{"formula": "Mn3Fe", "sg": "No. 194", "xc": "PET-OMat-S (machine-learned potential)", "volume [Å³/atom]": 10.7}
{"formula": "ZrMoS2Te2", "sg": "P-6m2", "xc": "r2SCAN+rVV10", "density of states within about 0.2 eV of the Fermi level [states/eV per atom]": 0.586}
{"formula": "Cd3Mg2Se4Te", "sg": "No. 44", "xc": "PBE0-1/3", "volume [Å³/atom]": 28.8}
{"formula": "B11 TiAu", "case": "-1.5% biaxial strain in the (110) plane", "xc": "TM", "reflectance at 589 nm [%]": 56.67, "refractive index at 589 nm": 3.788, "extinction coefficient at 589 nm": 3.470, "refractive index at 193 nm": 1.172, "extinction coefficient at 193 nm": 2.334}
{"formula": "Ga2AlBP3Sb", "sg": "No. 156", "case": "+0.75% biaxial strain in the (0001) plane", "xc": "PBEsol", "density of states within about 0.2 eV of the Fermi level [states/eV per atom]": 0.140, "energy relative to the unstrained cell [meV/atom]": 1.005, "mean in-plane stress, positive in tension [GPa]": 1.107}
{"formula": "Mg2Pt4B", "sg": "Cmmm", "case": "at 3 GPa", "xc": "HSE06", "calculated band gap [eV]": 0.00}
{"formula": "Pt2Mg3", "sg": "No. 164", "xc": "HSE12s", "bulk modulus [GPa]": 90}
{"formula": "NbMo3S2Se6", "sg": "No. 156", "xc": "rev-vdW-DF2", "calculated band gap [eV]": 0.00}
{"formula": "Sn4Ge3Si3", "sg": "No. 44", "xc": "r2SCAN", "longest distance from Si to its first shell of neighbours [Å]": 2.593}
{"formula": "Ba2SrIrSe6", "sg": "No. 225", "xc": "r2SCAN+SOC", "remark": "doubtful: a missing or small moment may come from starting with too little spin, or none", "density of states within about 0.2 eV of the Fermi level [states/eV per atom]": 1.056}
{"formula": "In2SnF4", "sg": "No. 139", "xc": "rev-vdW-DF2", "median energy of the optical transitions [eV]": 3.924}
{"formula": "VIrRhCo", "sg": "No. 47", "case": "at 8 GPa", "xc": "PBEsol", "calculated band gap [eV]": 0.00}
{"formula": "NaLaTl2I6", "sg": "No. 146", "xc": "PBEsol", "lowest optical phonon at the zone centre (negative if imaginary) [cm⁻¹]": 22.99}
{"formula": "CdZn3Se4", "sg": "P-4m2", "xc": "BLYP", "elastic constant C33 [GPa]": 72.72, "elastic constant C44 [GPa]": 24.83, "Poisson's ratio (Hill average)": 0.333, "longitudinal speed of sound in a polycrystal [km/s]": 4.012, "transverse speed of sound in a polycrystal [km/s]": 2.006, "elastic Debye temperature [K]": 226.4}
{"formula": "TaP", "sg": "No. 109", "case": "+1.6% uniaxial strain along [110]", "xc": "HSE06", "energy relative to the unstrained cell [meV/atom]": 5.135, "uniaxial stress, positive in tension [GPa]": 6.565}
{"formula": "HfTeF2", "sg": "No. 59", "xc": "WC", "calculated smallest direct gap [eV]": 0.389}
{"formula": "TiO2", "sg": "No. 40", "case": "on the lattice of GeO2", "xc": "r2SCAN", "mean distance to the nearest neighbour [Å]": 1.801, "mean distance from the Ti site to its 4 nearest neighbours [Å]": 1.803}
{"formula": "TiTa2SiC4", "sg": "No. 160", "xc": "PBEsol", "volume [Å³/atom]": 10.1}
{"formula": "CaCuSb2", "sg": "No. 129", "xc": "PET-OMat-S (machine-learned potential)", "formation energy [eV/atom]": -0.47}
{"formula": "YbPd2Pt", "sg": "No. 123", "case": "+1.6% biaxial strain in the (001) plane, other dimensions held", "xc": "r2SCAN", "energy relative to the unstrained cell [meV/atom]": 8.353, "mean in-plane stress, positive in tension [GPa]": 4.702}
{"formula": "NbPdNi2Si4", "sg": "No. 6", "xc": "PBEsol", "formation energy [eV/atom]": -0.52}
{"formula": "IrMn7", "sg": "No. 225", "case": "-0.5% uniaxial strain along [001]", "xc": "MACE-MPA-0 (machine-learned potential)", "volume [Å³/atom]": 11.8}
{"formula": "CdBr2", "sg": "No. 122", "xc": "GAM", "hole mass (harmonic mean over directions) [m_e]": 1.234}
{"formula": "Rb2PdH6", "sg": "Fm-3m", "xc": "PBEsol", "volume [Å³/atom]": 16.8}